| Crystal | System | Functional | Remark | W–H bond length [Å] | Shortest W–W bond length [Å] | max. W-W bond distance [Å] | W(surface)-C(adsorbate) bond distance [Å] |
|---|---|---|---|---|---|---|---|
| bare W(110) | surface W atom (bonded to H and 10 W, and to C of the adsorbate; level with the adsorbate-free surface's top heavy atom; one of 2 alike) beside the adsorbed product of the step NMe2* → MeN=CH2* + H* (earlier: NMe2 is adsorbed alone), coverage 0.88 per nm² | r²SCAN+rVV10 | the product may have lower forms | 2.04 | 2.68 | 3.28 | 2.25 |